{"compound": "AlH3F adsorbed on W(110)", "method": "rev-vdW-DF2", "nearest-neighbour Al_ads–W_surf distance [Å]": 2.71, "nearest-neighbour H_ads–W_surf distance [Å]": 1.81, "internal Al-F bond length of the adsorbate [Å]": 1.66, "length of the longest Al-H bond within the adsorbed species [Å]": 1.85}